Computed values

A surface Mo atom (bonded to 2 O and 10 Mo, and to O of the adsorbate; 1.1 Å below the adsorbate-free surface's top heavy atom) beside intact adsorbed MoOCl4 on Mo(110) with one threefold-site O atom per two top-layer Mo atoms (2×1 periodicity) (adsorption density 0.89 nm⁻²) was studied in r2SCAN+rVV10 (remark: partly dissociated, with a bond stretched by over 18%; at best metastable, as a reacted form is lower), where its shortest bond length Mo-O equals 2.03 Å, its longest bond length Mo-O equals 2.06 Å, its shortest bond length Mo-Mo equals 2.66 Å, its longest bond length Mo-Mo equals 3.18 Å and its bond length Mo-O (to the adsorbate) equals 2.22 Å.
A Mo atom (in ClMoO2; bonded to 2 O and Cl, and to Ni of the surface) of the adsorbed product of the step MoO2Cl2 → MoO2Cl* + Cl* on clean Ni(111) (adsorption density 1.20 nm⁻²) was studied in r2SCAN+rVV10 (remark: the product may have lower forms), where its shortest bond length Mo-O equals 1.75 Å, its longest bond length Mo-O equals 1.76 Å, its bond length Mo-Cl equals 2.27 Å, its bond length Mo-Ni (to the surface) equals 2.32 Å and its height above the adsorbate-free surface's top heavy atom equals 2.1 Å.